Simulation summary

gas-phase dissociative ionization e⁻ + GaMe(NHtBu) → Ga(NHtBu)⁺ + CH3 + 2 e⁻ by ωB97M-V//ωB97X-D3(BJ) (remark: not checked against measurements) -> thermodynamic threshold energy at 0 K 8.72 eV
wet-chemical oxidation by aqueous HO₂⁻ of the Ge-H bond in GeH(GeH₃)₂-H (cluster model for germanium), 3 extra explicit waters, c(etchant) = 1 mol/L, oxidation in one step by r2SCAN-D4/SMD//B3LYP-D4 (remark: this method missed its lab check; the change with temperature is unreliable; B3LYP-D4 and ωB97M-V disagree, so the saddle may be misplaced; ωB97M-V's barriers for Ge and SiGe are far above those from measured etch rates) -> base-10 logarithm of the per-bond Eyring rate in s⁻¹ at 80 °C and an etchant concentration of 1 mol L⁻¹ 0.6
bare W(110) slab, C atom (in C2H5; bonded to 3 H and C, and to W of the surface) of reacted EtI (split into C2H5 (on W) and I (on W)), at a coverage of 0.88/nm² by RPBE ΔSCF on r2SCAN+rVV10 geometries (remark: its lab check passed, but had no case like this; other products may be lower) -> carbon 1s electron binding energy below the Fermi level after calibration against a single experimental peak 285.21 eV
a-InGaZnO (In:Ga:Zn = 2:1:1), O atom (bonded to 1 In, 1 Ga and 2 Zn at 1.87 to 2.13 Å), quenched, defect-free, sample ID 6 by r2SCAN with semicore states (remark: such values missed their lab check; a learned potential made the glass) -> ¹⁷O quadrupolar coupling constant C_Q 2.57 MHz